Calculated properties

When BeSTeZn [Pm] is calculated with SevenNet-l3i5+D3(BJ) (machine-learned potential), the transverse elastic wave velocity in the polycrystal is 2.408 km/s and the elastic Debye temperature θ_D is 292.3 K.
When AsAu2Ca2P [C2/m] is calculated with PET-OMat-S+D3(BJ) (machine-learned potential), the transverse elastic wave velocity in the polycrystal is 2.169 km/s and the elastic Debye temperature θ_D is 261.5 K.
When B2BaCdO6Sr [Cm] is calculated with PBEsol, the transverse elastic wave velocity in the polycrystal is 2.650 km/s and the elastic Debye temperature θ_D is 377.6 K.
We ran PBEsol on MnO6Sn2Zn [R3] and found that its transverse elastic wave velocity in the polycrystal is 2.542 km/s and its elastic Debye temperature θ_D is 376.5 K.
We ran PBEsol on HfN2Sc [P63/mmc] and found that its transverse elastic wave velocity in the polycrystal is 4.161 km/s and its elastic Debye temperature θ_D is 610.4 K.
We ran PET-MAD-S 1.6+D3(BJ) (machine-learned potential) on Cd5S3SeTe2Zn [Cm] and found that its transverse elastic wave velocity in the polycrystal is 1.744 km/s and its elastic Debye temperature θ_D is 193.9 K.
We ran PBEsol on RbS5Tl [Cm] and found that its transverse elastic wave velocity in the polycrystal is 1.363 km/s and its elastic Debye temperature θ_D is 149.8 K.
When Bi2In5O14Y [C2/m] is calculated with PBEsol, the transverse elastic wave velocity in the polycrystal is 2.815 km/s and the elastic Debye temperature θ_D is 400.1 K.
When wurtzite gallium phosphide [P63mc] is calculated with PET-OMAD-S (machine-learned potential), the transverse elastic wave velocity in the polycrystal is 3.268 km/s and the elastic Debye temperature θ_D is 397.6 K. In experiments on GaP (F-43m), the transverse speed of sound is 3.75 km/s and the Debye temperature is 446 K (300 K).
When AlGaLi2S3Se [P1] is calculated with PET-OMat-S+D3(BJ) (machine-learned potential), the transverse elastic wave velocity in the polycrystal is 2.705 km/s and the elastic Debye temperature θ_D is 331.1 K.
We ran PBEsol on F2Mg4O3 [C2/m] and found that its transverse elastic wave velocity in the polycrystal is 4.799 km/s and its elastic Debye temperature θ_D is 724.7 K.
We ran PET-OMAD-S (machine-learned potential) on GeMg4Si3Sr4 [Pm] and found that its transverse elastic wave velocity in the polycrystal is 3.114 km/s and its elastic Debye temperature θ_D is 350.8 K.
When Ag2CdSnS3Se [Cm] is calculated with HISS, the transverse elastic wave velocity in the polycrystal is 1.811 km/s and the elastic Debye temperature θ_D is 206.9 K.
We ran PET-OMAD-S (machine-learned potential) on Ru4Hf3Si [Im-3m] and found that its transverse elastic wave velocity in the polycrystal is 3.017 km/s and its elastic Debye temperature θ_D is 401.6 K.
We ran GAM on Cs2AgSb [Cmcm] and found that its transverse elastic wave velocity in the polycrystal is 0.984 km/s and its elastic Debye temperature θ_D is 90.64 K.
When Pd8TeS [P-4] is calculated with PET-MAD-S 1.6 (machine-learned potential), the transverse elastic wave velocity in the polycrystal is 1.871 km/s and the elastic Debye temperature θ_D is 248.9 K.
We ran PBEsol on AlCa2In3O8 [Pm] and found that its transverse elastic wave velocity in the polycrystal is 2.824 km/s and its elastic Debye temperature θ_D is 402.1 K.
When F6MnMo [R-3] is calculated with PBEsol, the transverse elastic wave velocity in the polycrystal is 2.175 km/s and the elastic Debye temperature θ_D is 290.7 K.
When NbTa8Zr3 [C2/m] is calculated with PET-OMAD-S (machine-learned potential), the transverse elastic wave velocity in the polycrystal is 1.228 km/s and the elastic Debye temperature θ_D is 156.9 K.
We ran PET-MAD-S 1.6 (machine-learned potential) on Hg2LiSSe3Tl [Cm] and found that its transverse elastic wave velocity in the polycrystal is 1.435 km/s and its elastic Debye temperature θ_D is 158.7 K.
We ran PBEsol on BaLu4O9Sr2 [R3] and found that its transverse elastic wave velocity in the polycrystal is 2.703 km/s and its elastic Debye temperature θ_D is 362.1 K.
When EuAgSF [P4/nmm] is calculated with PBEsol, the transverse elastic wave velocity in the polycrystal is 2.044 km/s and the elastic Debye temperature θ_D is 262.3 K.
When CsH4K3O4 [P1] is calculated with SevenNet-0 (machine-learned potential), the transverse elastic wave velocity in the polycrystal is 1.886 km/s and the elastic Debye temperature θ_D is 250.1 K.
We ran Stillinger-Weber (force field) on CdHgSe3Zn [Cm] and found that its transverse elastic wave velocity in the polycrystal is 1.965 km/s and its elastic Debye temperature θ_D is 220.7 K.
When Ce3NaRb2S6 [C2/m] is calculated with PET-OMat-S (machine-learned potential), the transverse elastic wave velocity in the polycrystal is 2.314 km/s and the elastic Debye temperature θ_D is 249.3 K.
We ran PET-OMAD-S (machine-learned potential) on Au2CaSb2Sr3 [P-4m2] and found that its transverse elastic wave velocity in the polycrystal is 1.859 km/s and its elastic Debye temperature θ_D is 202.4 K.
When Ag2CaS3SeSi [P1] is calculated with MACE-MPA-0 (machine-learned potential) (remark: doubtful: it relaxed to a cell whose proportions differ from the given one's by over 8%), the transverse elastic wave velocity in the polycrystal is 1.499 km/s and the elastic Debye temperature θ_D is 179.3 K.
When Fe3Co4Ge [P4/mmm] is calculated with HSE06, the transverse elastic wave velocity in the polycrystal is 3.618 km/s and the elastic Debye temperature θ_D is 525.5 K.
When Cs2PdS2 [Immm] is calculated with PBEsol, the transverse elastic wave velocity in the polycrystal is 1.728 km/s and the elastic Debye temperature θ_D is 189.3 K.
We ran PET-OMAD-S (machine-learned potential) on AsBBi3Ga3 [Cm] and found that its transverse elastic wave velocity in the polycrystal is 1.836 km/s and its elastic Debye temperature θ_D is 205.7 K.
We ran PET-OMat-S (machine-learned potential) on Ba4SSr2Te5 [Cm] and found that its transverse elastic wave velocity in the polycrystal is 1.941 km/s and its elastic Debye temperature θ_D is 187.2 K.
When Ag3S2SbSeTe [P1] is calculated with PET-OMAD-S (machine-learned potential), the transverse elastic wave velocity in the polycrystal is 1.451 km/s and the elastic Debye temperature θ_D is 164.4 K.